Simulation summary

Fe2Co [P-3m1, no. 164] by PBEsol (remark: doubtful) => N(E) within ~0.4 eV of EF 0.839 states/eV per atom
Zr2TaSe6 [R-3] by rev-vdW-DF2 => N(E) within ~0.4 eV of EF 0.392 states/eV per atom
CuAsSe [Pnma, no. 62], neutral missing copper atom, 24-atom cell by r2SCAN => N(E) within ~0.4 eV of EF 0.213 states/eV per atom
Ca2Nb3O8 [C2/m, no. 12], antimony-on-niobium substitution (site 2 of 2), 1 in 6 by HSE06 (remark: doubtful: the average over energy may be far from the value at the Fermi level itself, and can even change the other way) => N(E) within ~0.4 eV of EF 0.067 states/eV per atom
Ni4CuIn [F-43m, no. 216] by optB88-vdW (remark: not the ground state; doubtful) => N(E) within ~0.4 eV of EF 0.977 states/eV per atom
CaRhP [P213, no. 198] by r2SCAN => N(E) within ~0.4 eV of EF 0.283 states/eV per atom
La8As5P [I-4] by HSEsol+SOC => N(E) within ~0.4 eV of EF 0.720 states/eV per atom
Sc5SbBi4 [Immm, no. 71] by LDA => N(E) within ~0.4 eV of EF 0.229 states/eV per atom
Zr5N5O2 [C2/m, no. 12], neutral missing nitrogen atom (5-fold site), 36-atom cell by WC (remark: doubtful: the average over energy may be far from the value at the Fermi level itself, and can even change the other way) => N(E) within ~0.4 eV of EF 0.150 states/eV per atom
Ti2WCu [P4/mmm, no. 123], neutral oxygen interstitial defect, 32-atom cell by r2SCAN+rVV10 => N(E) within ~0.4 eV of EF 0.861 states/eV per atom
V2Ir3Al [P4/mmm, no. 123], tin-on-aluminum substitution, 1 in 4 by rVV10 => N(E) within ~0.4 eV of EF 0.799 states/eV per atom
MnFe14Co [Cmmm, no. 65], neutral missing iron atom (site 2 of 6), 32-atom cell by N12 => N(E) within ~0.4 eV of EF 1.099 states/eV per atom, spin polarisation in the vicinity of the Fermi level 20.78 %, total spin magnetic moment of the cell 64.6 Bohr magnetons, largest local spin magnetic moment μ_spin 2.279 Bohr magnetons
NbFeGe [Pnma] by HSE12s => N(E) within ~0.4 eV of EF 0.411 states/eV per atom
Fe2CoSnN [P4/mmm, no. 123] by PBEsol => N(E) within ~0.4 eV of EF 0.910 states/eV per atom, spin polarisation in the vicinity of the Fermi level -16.98 %, largest local spin magnetic moment μ_spin 1.410 Bohr magnetons
BaGe3 [I4/mmm, no. 139] by PBEsol => N(E) within ~0.4 eV of EF 0.412 states/eV per atom, VRH shear modulus G 38.75 GPa, Young's modulus (Voigt–Reuss–Hill average) 93.25 GPa, elastic modulus C11 100.7 GPa, elastic modulus C12 23.01 GPa, elastic modulus C13 28.81 GPa
Sn3Ge4 [R-3m] by PBEsol (remark: doubtful: it relaxed to a cell whose proportions differ from the given one's by over 8%) => N(E) within ~0.4 eV of EF 0.077 states/eV per atom
Ba2Mg3Al [R-3m, no. 166], neutral antisite barium on the magnesium sublattice, 24-atom cell by AM05 => N(E) within ~0.4 eV of EF 0.793 states/eV per atom
KCu4S3 [P4/mmm, no. 123] by r2SCAN-L => N(E) within ~0.4 eV of EF 0.517 states/eV per atom
Ti2CrPt2CuAl2 [P-4m2, no. 115], zirconium-on-titanium substitution, 1 in 8 by r2SCAN => N(E) within ~0.4 eV of EF 0.452 states/eV per atom
HfTi2N4 [Cmcm, no. 63], neutral missing titanium atom, 42-atom cell by r2SCAN => N(E) within ~0.4 eV of EF 0.225 states/eV per atom
SrY2Al9 [R-3m, no. 166], potassium-on-strontium substitution, 1 in 4 by MS0 => N(E) within ~0.4 eV of EF 0.398 states/eV per atom
Ir5RhCo8 [C2] by r2SCAN => N(E) within ~0.4 eV of EF 1.051 states/eV per atom, spin polarisation in the vicinity of the Fermi level -38.15 %, largest local spin magnetic moment μ_spin 2.105 Bohr magnetons
In2CuGa [P4/mmm, no. 123] by HSE06 => N(E) within ~0.4 eV of EF 0.372 states/eV per atom
ordered Sn0.125Ge0.875 [C2/m, no. 12], bismuth-on-tin substitution, 1 in 4 by SCAN => N(E) within ~0.4 eV of EF 0.147 states/eV per atom
Ba5Zn3Cd3 [P-6m2] by r2SCAN => N(E) within ~0.4 eV of EF 0.866 states/eV per atom, energy relative to the composition-weighted average of Ba5Zn6 and Ba5Cd6 in their P-6m2 forms -7.187 meV atom⁻¹
La4Pt2Pd6Al7Ni [Amm2], middle pair by HISS => N(E) within ~0.4 eV of EF 0.540 states/eV per atom
CaPtSb [Pnma] by optB86b-vdW => N(E) within ~0.4 eV of EF 0.404 states/eV per atom
Ba2SrReO6 [C2/m, no. 12], neutral copper interstitial defect, 30-atom cell by r2SCAN+rVV10 => N(E) within ~0.4 eV of EF 0.253 states/eV per atom
Hf3ZrC2Sn2 [P3m1, no. 156], neutral antisite zirconium on the hafnium sublattice (site 2 of 3), 32-atom cell by PBEsol => N(E) within ~0.4 eV of EF 0.359 states/eV per atom
ScNbPd14 [P4/mmm, no. 123], neutral missing palladium atom (site 5 of 5), 32-atom cell by OFR2 => N(E) within ~0.4 eV of EF 0.965 states/eV per atom
SrPdP [P213, no. 198], indium-on-palladium substitution, 1 in 8 by SCAN+rVV10 => N(E) within ~0.4 eV of EF 0.380 states/eV per atom
TiNbAlN [P-6m2, no. 187], neutral titanium interstitial, 32-atom cell by r2SCAN => N(E) within ~0.4 eV of EF 0.478 states/eV per atom